Computed values

formula & space group & lab value & functional & result \\
\hline
Sr6ScAl(BO3)6 & #148 & - & r²SCAN & ρ_calc 4.19 g cm⁻³; energy above the convex hull of competing phases -17 meV atom⁻¹; cohesive energy (E_coh) 6.48 eV atom⁻¹ \\
Pt5ZnGa2 & #65 & - & r²SCAN & ρ_calc 16.67 g cm⁻³; energy above the convex hull of competing phases 2 meV atom⁻¹; cohesive energy (E_coh) 5.01 eV atom⁻¹; DOS at the Fermi level 0.14 per eV per atom \\
LiY4Al3 & #229 & - & r²SCAN & ρ_calc 3.86 g cm⁻³; energy above the convex hull of competing phases -3 meV atom⁻¹; cohesive energy (E_coh) 3.98 eV atom⁻¹; DOS at the Fermi level 0.60 per eV per atom \\
Ti4ZnIn3 & #123 & - & r²SCAN & ρ_calc 6.78 g cm⁻³; energy above the convex hull of competing phases 6 meV atom⁻¹; cohesive energy (E_coh) 3.69 eV atom⁻¹; DOS at the Fermi level 0.36 per eV per atom \\
Mg3CdS4 & #215 & - & r2SCAN+rVV10 & ρ_calc 2.83 g cm⁻³; energy above the convex hull of competing phases 43 meV atom⁻¹; cohesive energy (E_coh) 3.81 eV atom⁻¹ \\
Ba2CuSn3 & #69 & - & r2SCAN+rVV10 & ρ_calc 5.97 g cm⁻³; energy above the convex hull of competing phases 8 meV atom⁻¹; cohesive energy (E_coh) 3.81 eV atom⁻¹; DOS at the Fermi level 0.21 per eV per atom \\
C-type Lu2Si2O7 & - & density 6.02 g/cm³ (type C (monoclinic), powder, 293 K, pycnometer) & r²SCAN & ρ_calc 6.24 g cm⁻³; energy above the convex hull of competing phases -20 meV atom⁻¹; cohesive energy (E_coh) 6.93 eV atom⁻¹ \\
CaSc2Se4 & #227 & - & r²SCAN & ρ_calc 3.86 g cm⁻³; energy above the convex hull of competing phases 88 meV atom⁻¹; cohesive energy (E_coh) 4.88 eV atom⁻¹ \\
HgO & P63mc & HgO (Pnma): density 11.14 g/cm³ (293 K, red form), cohesive energy 401.32 kJ/mol (298 K) & r²SCAN & ρ_calc 10.32 g cm⁻³; energy above the convex hull of competing phases 177 meV atom⁻¹; cohesive energy (E_coh) 1.88 eV atom⁻¹; DOS at the Fermi level 0.05 per eV per atom \\
Nd2MgGe2 & P4/mbm & - & r²SCAN & ρ_calc 6.22 g cm⁻³; energy above the convex hull of competing phases -29 meV atom⁻¹; DOS at the Fermi level 0.34 per eV per atom \\
Ti3AlC & #221 & - & r²SCAN & ρ_calc 4.19 g cm⁻³; energy above the convex hull of competing phases -10 meV atom⁻¹; cohesive energy (E_coh) 5.71 eV atom⁻¹; DOS at the Fermi level 0.53 per eV per atom \\
Ac2S3 & #167 & Ac2S3 (bcc, I-43d): density 6.75 g/cm³ & r²SCAN & ρ_calc 5.56 g cm⁻³; energy above the convex hull of competing phases 72 meV atom⁻¹; cohesive energy (E_coh) 5.65 eV atom⁻¹ \\
ZrTa3N4 & #221 & - & GGA-PBEsol & ρ_calc 13.32 g cm⁻³; energy above the convex hull of competing phases 231 meV atom⁻¹; DOS at the Fermi level 0.39 per eV per atom \\
InSiSe3 & #162 & - & r2SCAN+rVV10 & ρ_calc 5.05 g cm⁻³; energy above the convex hull of competing phases -52 meV atom⁻¹; cohesive energy (E_coh) 3.73 eV atom⁻¹ \\
RbNa2P & Pmmn & - & r2SCAN+rVV10 & ρ_calc 2.31 g cm⁻³; energy above the convex hull of competing phases 13 meV atom⁻¹; cohesive energy (E_coh) 2.08 eV atom⁻¹ \\
InGa2Te3 & C2/m & - & r2SCAN+rVV10 & ρ_calc 5.48 g cm⁻³; energy above the convex hull of competing phases 18 meV atom⁻¹; cohesive energy (E_coh) 3.11 eV atom⁻¹ \\
Ti2GaN & #194 & density 5.75 g/cm³ (hexagonal, from lattice parameters) & r²SCAN & ρ_calc 5.75 g cm⁻³; energy above the convex hull of competing phases -42 meV atom⁻¹; DOS at the Fermi level 0.41 per eV per atom \\
SrPdIn2 & #63 & - & r²SCAN & ρ_calc 7.11 g cm⁻³; energy above the convex hull of competing phases -28 meV atom⁻¹; cohesive energy (E_coh) 3.37 eV atom⁻¹; DOS at the Fermi level 0.40 per eV per atom \\
Pr2Co15Ga2 & R-3m & - & r²SCAN & ρ_calc 8.57 g cm⁻³; energy above the convex hull of competing phases 119 meV atom⁻¹; DOS at the Fermi level 0.66 per eV per atom \\
PbZrO4 & #65 & - & r2SCAN+rVV10 & ρ_calc 7.51 g cm⁻³; energy above the convex hull of competing phases 46 meV atom⁻¹; cohesive energy (E_coh) 5.78 eV atom⁻¹ \\
Pd2Te & #36 & - & r²SCAN & ρ_calc 10.14 g cm⁻³; energy above the convex hull of competing phases 63 meV atom⁻¹; cohesive energy (E_coh) 3.77 eV atom⁻¹; DOS at the Fermi level 0.48 per eV per atom \\
Nd4ZnSe3 & #139 & - & r²SCAN & ρ_calc 6.77 g cm⁻³; energy above the convex hull of competing phases -1 meV atom⁻¹; DOS at the Fermi level 0.38 per eV per atom \\
B3 ZnO & - & ZnO (P63mc): cohesive energy 3.78 eV per atom (printed per chemical bond, four bonds per atom pair); ZnO (zincite, P63mc): density 5.68 g/cm³ (from specific gravity) & r2SCAN+rVV10 & ρ_calc 5.78 g cm⁻³; energy above the convex hull of competing phases 9 meV atom⁻¹; cohesive energy (E_coh) 3.92 eV atom⁻¹ \\
AcHf2N3 & #164 & - & r²SCAN & ρ_calc 12.35 g cm⁻³; energy above the convex hull of competing phases 28 meV atom⁻¹; cohesive energy (E_coh) 6.79 eV atom⁻¹; DOS at the Fermi level 0.21 per eV per atom \\
In2PbTe & #122 & - & HSE06+D3 & ρ_calc 6.50 g cm⁻³; energy above the convex hull of competing phases 197 meV atom⁻¹ \\
Pr3As2S & #71 & - & r²SCAN & ρ_calc 6.18 g cm⁻³; energy above the convex hull of competing phases -6 meV atom⁻¹; DOS at the Fermi level 0.26 per eV per atom \\
AcP & #225 & - & r²SCAN & ρ_calc 6.81 g cm⁻³; cohesive energy (E_coh) 5.21 eV atom⁻¹ \\
YCu2Sn2 & P4/nmm & - & r²SCAN & ρ_calc 7.44 g cm⁻³; energy above the convex hull of competing phases 48 meV atom⁻¹; cohesive energy (E_coh) 4.05 eV atom⁻¹; DOS at the Fermi level 0.30 per eV per atom \\
Sc2GaSn3 & I41/amd & - & r²SCAN & ρ_calc 6.47 g cm⁻³; energy above the convex hull of competing phases 34 meV atom⁻¹; cohesive energy (E_coh) 3.92 eV atom⁻¹; DOS at the Fermi level 0.44 per eV per atom \\
Nb6PdPt & #200 & - & r²SCAN & ρ_calc 10.29 g cm⁻³; energy above the convex hull of competing phases 23 meV atom⁻¹; cohesive energy (E_coh) 6.34 eV atom⁻¹; DOS at the Fermi level 1.08 per eV per atom \\
CdGaAsS & #160 & - & r²SCAN & ρ_calc 5.02 g cm⁻³; energy above the convex hull of competing phases 12 meV atom⁻¹; cohesive energy (E_coh) 3.05 eV atom⁻¹ \\
Y3BiSe2 & #164 & - & r²SCAN & ρ_calc 6.67 g cm⁻³; energy above the convex hull of competing phases 25 meV atom⁻¹; cohesive energy (E_coh) 4.97 eV atom⁻¹; DOS at the Fermi level 0.40 per eV per atom \\